DFT results

ωB97M-V//ωB97X-D3(BJ) gives gaseous Ru(PF3)5 (name: pentakis(trifluorophosphine)ruthenium) a Ru 4d character of the vertically ionized orbital of 49 %, a P 3p character of the vertically ionized orbital of 22 %, a F 2p character of the vertically ionized orbital of 11 %, a P 3s character of the vertically ionized orbital of 10 %, a weight of the vertical-ionisation hole orbital outside the span of the occupied free-atom shells of 6 % and a root-mean-square orbital radius r_rms of the electron removed by vertical ionization of 1.8 Å.